DFT results

InGaZnO4 (indium gallium zinc oxide) [P2/m, No. 10], substitutional nitrogen impurity at the oxygen site (N_O), Ga and Zn ordered in rows, charge -1, Cs symmetry, local vibrational mode: the 2nd highest of 2
functional: RPBE at r2SCAN's lattice
remark: its lab check passed, but had no case like this; may lie within the host's longitudinal optical band
harmonic wavenumber: 699 cm-1

reduced-density amorphous SiO2, one HCl molecule, in the ring of 10 Si and 10 O forming one cell's limiting constriction, whose centre lies 2.72 Å from the nearest atom of the undistorted network, shortest contact 2.35 Å for H···O
functional: transition-state theory on r2SCAN+rVV10
remark: not checked against measurements; the glass is a bond-switching model; uncertain by an order of magnitude or more; a real film may be far more permeable
log10 permeability coefficient (mol m⁻¹ s⁻¹ Pa⁻¹) for that cell at 200 °C, dilute gas: -13.6
log10 permeability coefficient (mol m⁻¹ s⁻¹ Pa⁻¹) for that cell at 400 °C, dilute gas: -13.8
log10 permeability coefficient (mol m⁻¹ s⁻¹ Pa⁻¹) for that cell at 900 °C, dilute gas: -13.8